1. 1T-PtS2: r2SCAN0 ω_max(Γ) with LO-TO splitting 358 cm^-1